First-principles data

Calculations on trigonal LaBaIO6 (P312) with r²SCAN yield a VB1–VB2 splitting of 0.14 eV. With r²SCAN+rVV10, we obtain for orthorhombic C3H2F3N (P2_12_12_1) a VB1–VB2 splitting of 0.00 eV. With r²SCAN, we obtain for tetragonal LiNa2PS4 (I-42m) a VB1–VB2 splitting of 0.00 eV. Calculations on monoclinic BiZnSr2N (P2_1/m) with r²SCAN+rVV10 yield a VB1–VB2 splitting of 0.57 eV. Calculations on tetragonal Sn3AgK3Se8 (P4/nbm) with r²SCAN+rVV10 yield a VB1–VB2 splitting of 0.00 eV. With r²SCAN+rVV10, we obtain for triclinic C22H18Cl2N2Pd (P-1) a VB1–VB2 splitting of 0.00 eV. Calculations on triclinic C14H14CdN2O5 (P-1) with r²SCAN+rVV10 yield a VB1–VB2 splitting of 0.00 eV. Calculations on C5H9N9O2S (P-1) with r²SCAN+rVV10 yield a VB1–VB2 splitting of 0.04 eV. Calculations on monoclinic AgTlNaCl3 (P2_1/m) with r²SCAN+rVV10 yield a VB1–VB2 splitting of 0.08 eV. With r²SCAN+rVV10, we obtain for wurtzite indium monoarsenide a VB1–VB2 splitting of 0.00 eV. With r²SCAN, we obtain for trigonal rubidium hexafluorohafnate(IV) (Rb2HfF6) (P-3m1) a VB1–VB2 splitting of 0.00 eV. Calculations on trigonal SrBa3Si2O8 (P-3m1) with r²SCAN yield a VB1–VB2 splitting of 0.00 eV.